| crystal | symmetry | case | experiment | functional | remark | result |
|---|---|---|---|---|---|---|
| HfO6Sr2Zr | Pmm2 | - | - | DFT-r2SCAN | doubtful | harmonic mean of the directional hole effective masses 1.254 mₑ |
| Bi5SbTe9 | - | atomically thin sheet, biaxial strain ε∥ = +1% | - | r2SCAN+rVV10 | - | harmonic mean of the directional hole effective masses 0.851 mₑ |
| Hf2SnS5Se | - | sheet | - | DFT-PBE | - | harmonic mean of the directional hole effective masses 0.290 mₑ |
| WMoSSe3 | P3m1 | -1.5% biaxial strain in the (0001) plane | - | PBE+D3(BJ) | - | harmonic mean of the directional hole effective masses 0.967 mₑ; strain energy per atom 6.914 meV/atom; average in-plane stress (tensile positive) -3.841 GPa |
| ScInGa2S6 | P-3m1 | - | - | DFT-r2SCAN | - | harmonic mean of the directional hole effective masses 0.188 mₑ |
| F14GeSiTl6 | Cmmm | - | - | DFT-r2SCAN | doubtful | harmonic mean of the directional hole effective masses 1.244 mₑ |
| 8H-CSi | P63mc | [1-100] axis strained uniaxially by -0.8% | unstrained CSi (4H, P63mc): hole mass = 1 m_e (300 K) | GFN1-xTB (tight binding) | - | harmonic mean of the directional hole effective masses 0.945 mₑ |
| AlGaIn2Te6 | P1 | - | - | mBJ | - | harmonic mean of the directional hole effective masses 0.470 mₑ |
| C5HfSi4 | R3m | - | - | DFT-PBE | doubtful | harmonic mean of the directional hole effective masses 1.519 mₑ |
| CdMgTe4Zn2 | P3m1 | - | - | DFT-PBE | - | harmonic mean of the directional hole effective masses 0.247 mₑ |
| CaO3Ti | R3m | - | - | WC | - | harmonic mean of the directional hole effective masses 1.277 mₑ |
| NbNO | I41md | - | - | GLLB-SC | - | harmonic mean of the directional hole effective masses 0.747 mₑ |
| GeO8SiSn2 | Cmm2 | (001) plane strained biaxially by +2%, remaining dimensions unchanged | - | AM05 | - | harmonic mean of the directional hole effective masses 1.619 mₑ; strain energy per atom 9.594 meV/atom; average in-plane stress (tensile positive) 6.749 GPa |
| BClN2Sn | I-4m2 | - | - | vdW-DF-cx | doubtful | harmonic mean of the directional hole effective masses 1.512 mₑ |
| Co7MgO8 | P3m1 | - | - | LDA+U | not the ground state | harmonic mean of the directional hole effective masses 0.760 mₑ; largest atomic spin magnetic moment 2.718 Bohr magnetons |
| HNaO | Pbcm | - | - | mBJ | doubtful | harmonic mean of the directional hole effective masses 2.442 mₑ |
| Hf4La2LiNaO12 | P1 | - | - | DFT-PBEsol | - | harmonic mean of the directional hole effective masses 2.324 mₑ |
| Sn6MgZnO8 | - | sheet, +1% biaxial strain in its plane | - | DFT-PBEsol | doubtful | harmonic mean of the directional hole effective masses 7.536 mₑ |
| Pb2WMoO8 | I-4 | +3% biaxial strain in the (100) plane | - | DFT-PBE | doubtful | harmonic mean of the directional hole effective masses 1.671 mₑ |
| Ga2SSe | P-6m2 | - | - | DFT (LDA) | - | harmonic mean of the directional hole effective masses 0.254 mₑ |
| N11Na3V6 | P4bm | [100] axis strained uniaxially by -2% | - | DFT-r2SCAN | - | harmonic mean of the directional hole effective masses 1.666 mₑ; strain energy per atom 1.316 meV/atom; axial stress under uniaxial loading (tensile positive) -1.490 GPa |
| otavite (CCdO3) | - | (10-10) plane strained biaxially by -1.5% | - | DFT-PBE | - | harmonic mean of the directional hole effective masses 1.710 mₑ; strain energy per atom 2.377 meV/atom; average in-plane stress (tensile positive) -1.876 GPa |
| Li2MgO8P2Pb | P-3 | +1.6% strain along [11-20], no Poisson relaxation | - | DFT (LDA) | doubtful | harmonic mean of the directional hole effective masses 4.375 mₑ |
| O3TeZr2 | Pmm2 | - | - | DFT-PBE | doubtful | harmonic mean of the directional hole effective masses 0.240 mₑ |
| CdTe4Zn3 | Cm | (001) plane strained biaxially by -0.75% | - | RPBE | - | harmonic mean of the directional hole effective masses 0.184 mₑ; strain energy per atom 0.787 meV/atom; average in-plane stress (tensile positive) -0.474 GPa |
| Si5Sn3 | P-43m | - | - | DFT-PBE | - | harmonic mean of the directional hole effective masses 0.153 mₑ |
| GaN | P63/mmc | - | GaN (hexagonal, P63mc): hole mass = 0.8 m_e (300 K) | optB88-vdW | doubtful | harmonic mean of the directional hole effective masses 1.610 mₑ |
| In2SSe | Pmn21 | (001) plane strained biaxially by +0.8% | - | DFT-r2SCAN | - | harmonic mean of the directional hole effective masses 0.622 mₑ; strain energy per atom 0.472 meV/atom; average in-plane stress (tensile positive) 0.407 GPa |
| Ga8P7Sb | Cm | - | - | WC | - | harmonic mean of the directional hole effective masses 0.178 mₑ |
| Mg2N4SiSn | I-4 | [001] axis strained uniaxially by -1.6% | - | DFT-PBE | - | harmonic mean of the directional hole effective masses 1.050 mₑ; strain energy per atom 0.842 meV/atom; axial stress under uniaxial loading (tensile positive) -1.311 GPa |
| I2N2TiZr | Pmm2 | - | - | DFT (LDA) | doubtful: the gap is so narrow that the bands may be inverted | harmonic mean of the directional hole effective masses 0.241 mₑ |
| Sc2InAlN4 | Pmmm | at 20 GPa | - | DFT-PBE | - | harmonic mean of the directional hole effective masses 0.448 mₑ |